Calculated properties

PdAu2F8 (P21/c), at 300 K by DFT (r2SCAN) → median speed (heat carriers along the best direction) 1.2 km/s, median lifetime (heat carriers along the best direction) 9.9 ps
ZnNbO3F (C2/m), at 300 K by DFT (r2SCAN) → median speed (heat carriers along the best direction) 2.6 km/s, median lifetime (heat carriers along the best direction) 5.0 ps
iron tantalum telluride Fe2TaTe3 (P21/m), evaluated at temperature T = 300 K by r2SCAN+rVV10 → median speed (heat carriers along the worst direction) 1.0 km/s, median lifetime (heat carriers along the worst direction) 64 ps
MnGe2Se4 (R-3m), at 300 K by r2SCAN+rVV10 → median speed (heat carriers along the best direction) 1.4 km/s, median lifetime (heat carriers along the best direction) 7.2 ps
AuLaOS (Cmme), evaluated at temperature T = 300 K by DFT (r2SCAN) → median speed (heat carriers along the best direction) 1.5 km/s, median lifetime (heat carriers along the best direction) 8.9 ps
strontium tantalum oxide SrTa2O6 (Pnma), evaluated at temperature T = 600 K by DFT (r2SCAN) → median speed (heat carriers along the best direction) 2.3 km/s, median lifetime (heat carriers along the best direction) 2.3 ps
PPrS (Pnma), evaluated at temperature T = 300 K by DFT (r2SCAN) → median speed (heat carriers along the best direction) 2.0 km/s, median lifetime (heat carriers along the best direction) 13 ps
SbAs2P (Pm), at 300 K by r2SCAN+rVV10 → median speed (heat carriers along the worst direction) 1.0 km/s, median lifetime (heat carriers along the worst direction) 17 ps